DFT results

rev-vdW-DF2 gives single Re atom on freestanding 1H-NbS2 monolayer with an S divacancy formed by removing the top and bottom S atoms of one column (where it lands) (remark: the same calculation in r2SCAN+rVV10 missed its lab check) a distance from the sheet's mid-plane of 1.29 Å.
HSE06 on r2SCAN geometries gives a Zn atom (neighbours O at 1.95, 2.03 and 2.09 Å; H at 1.53 Å; nearest metal Zn at 2.96 Å; 1.53 Å from the defect) at an O vacancy with one H 4.2 Å away (charge -1; as H on metal; the missing O was bonded to 2 In and 1 Zn; the metals nearest to the vacant site are In at 1.6 Å, In at 1.8 Å, Zn at 2.2 Å, Zn at 2.6 Å and In at 3.4 Å) in amorphous InGaZnO4 of low density (5.24 g/cm³) (remark: such values missed their lab check; a learned potential made the glass; metals trap two of the electrons, and in HSE06 such forms are almost never as stable as charge +1) a quadrupole coupling C_Q of ⁶⁷Zn of -34.5 MHz and a field-gradient asymmetry η of 0.59.
r2SCAN+rVV10 gives the band of the Si-C stretch of CH3 bonded to Si (mixed with the symmetric Si-N stretch of NH bonded to two Si; one mode per cell) at the reacting site after the step N-H* + SiMe3Cl → N-SiMe3* + HCl on β-Si3N4(0001) with 6.0 NH2 and 6.0 NH per nm² (1.5 nm² cell) (remark: the product may have lower forms; less sure, as it couples to atoms that were held) a share of the named motion in the band of 36 %.
HSE06 ΔSCF on r2SCAN+rVV10 geometries predicts that a surface Hf atom (bonded to 5 O, and to O of the adsorbate; 1.9 Å below the adsorbate-free surface's top heavy atom) beside reacted EtOH (split into C2H5O (on Hf) and H (on O)) on bare a-HfO2 (coverage 0.84 per nm²) (remark: its lab check passed, but had no case like this; one small patch, and a learned potential made the glass; its calibration, in a metal, may not carry over; other products may be lower; less sure for a transition metal in a compound) has a core-level Hf 4f7/2 binding energy (from the vacuum level of the adsorbate-free surface, calibrated to one measured line) of 21.58 eV.
LAK with a full core hole on r2SCAN geometries gives an O atom (neighbours Ga at 1.89 Å (which has 5 O), Ga at 1.91 Å (5 O), In at 2.20 Å (6 O)) in amorphous InGaO_x (In/Ga = 1/2) (defect-free, quenched sample 3, 1 eV broadening, energy scale calibrated to ZnO's measured peak) (remark: such values missed their lab check; a learned potential made the glass) an onset of the O K-edge absorption (where the cross-section reaches 0.25 Mb) of 532.27 eV, a centroid of the O K-edge absorption (over 528 to 548 eV) of 538.82 eV, a peak energy of the O K-edge absorption (1st of 4 peaks) of 533.9 eV, a peak energy of the O K-edge absorption (2nd of 4 peaks) of 537.2 eV, a peak energy of the O K-edge absorption (3rd of 4 peaks) of 539.7 eV and a peak energy of the O K-edge absorption (4th of 4 peaks) of 546.5 eV.
rev-vdW-DF2 predicts that the band of the N-H stretch of weakly hydrogen-bonded NH bonded to three Al (2 modes per cell) at the reacting site before the step O-H* + MoO2Cl2 → O-MoO2Cl* + HCl on AlN(10-10), with one OH on each top Al and one H on each top N (0.9 nm² cell) has a mean length of the stretching bonds of 1.038 Å.
HSE06 predicts that Be at the Ga position complexed with Ca at the Ga position in gallium nitride (net spin 1 μB at charge -1 and 0 μB at charge -2) (remark: the pair isn't bound at some charges; from an extrapolated curve; such barriers missed their lab check, and real ones can be far lower) has a classical capture barrier from the configuration-coordinate curves (hole capture at charge -2) of 0.30 eV.
r2SCAN predicts that an oxygen divacancy in wurtzite beryllium oxide (charge -2, atom: O with 3 Be at 1.55 Å, 2.9 Å from the defect) (remark: leaves out electrons in basins with no nucleus) has a Bader charge of O (ground state) of -1.72 e and a change in the Bader charge of O (from the perfect crystal) of 0.00 e.
HSE06+rVV10 on r2SCAN+rVV10 geometries gives one Li atom on free-standing monolayer 1H-MoS2 with one S vacancy in the upper face, at 6% biaxial tension (where it lands from above, in a periodic sheet of 80 atoms) a highest filled level relative to the vacuum (on the atom's side) of -5.78 eV and a lowest empty level relative to the vacuum (on the atom's side) of -4.93 eV.
r2SCAN+rVV10//rev-vdW-DF2 gives the reaction Si3H8* → SiH3SiH2* + SiH3* on Si-terminated NbSi2(10-12) whose surface already holds 3.9 N(CH3)2 per nm² (1.53 nm² cell) (remark: the same calculation in rev-vdW-DF2 missed its lab check on clean surfaces' barriers; the surface itself rearranges; the layer rearranges into a higher form than its reference, and a lower one may exist; an adsorbed state may be short-lived; only an estimate, as no saddle converged) a reverse activation barrier from the separately adsorbed products of 1.72 eV.
HSE06 predicts that the S-decorated V_N near the interface between Si3N4 and the polar GaN surfaces (1.4 Å into the GaN from interface 1, the Ga face, (0001), of GaN against Si3N4) (remark: one site in one model) has a net spin moment (charge state +1) of 0.00 μB, a length of the S atom's shortest bond, to Ga (charge state +1) of 2.235 Å and an intrinsic atomic orbital (IAO) charge of the S atom (charge state +1) of -0.14 e.
r2SCAN+rVV10 predicts that the reaction Hf-O + H2 → Hf-H + H-O of one molecule with one Hf-O bond in HfAl2O5 glass (at one 2.09 Å bond picked for a low transition state, with the attacked Hf bonded to 6 O, and the leaving O to 2 Al and 1 Hf at angles of 99° and 111° to the bond) (remark: a learned potential made the glass; other bonds change too; rough, as the saddle's unstable mode wasn't resolved; the attacked bond doesn't fully break) has a zero-point correction to the transition-state energy (relative to the free gas and the empty glass) of 0.22 eV.
r2SCAN gives an Co atom dissolved interstitially in amorphous TeO2 (charge +2, Fermi level at mid-gap, mean over cells' lowest sites) (remark: not checked against measurements; a learned potential made the glass) a solution energy (against bulk Co) of -0.42 eV and a solution energy (against a free Co atom) of -5.05 eV.
BEEF-vdW on rev-vdW-DF2 geometries predicts that an ordered monolayer of the alcohol C8H18O (R-OH → RO* + ½ H2, R = octyl) on bare RuAl(110) (3.99 molecules per nm², 1 per cell) (remark: this kind of calculation missed its lab check; r2SCAN+rVV10's magnetism here may be an artefact; such changes were mostly too negative) has a change in work function on coating of -1.86 eV.
r2SCAN+rVV10//rev-vdW-DF2 predicts that the reaction Co(CH2CHCH2)(CO)3* → Co(CH2CHCH2)(CO)2* + CO* on Co/Si-terminated CoSi2(110) (remark: the same calculation in rev-vdW-DF2 missed its lab check; an adsorbed state has a lower form, perhaps behind a barrier; DFT didn't follow the whole path) has an activation barrier from the adsorbed reactant of 0.12 eV.
r2SCAN+rVV10 predicts that Nb(110) + 9.8 S/nm² (adsorbed on the bare surface) (0.92 nm² cell) (remark: a rebuilt layer, which a real surface needn't reach) has a mean Bader charge (added S bonded to 4 Nb) of -0.98 e and a mean S-Nb bond length (added S bonded to 4 Nb) of 2.578 Å.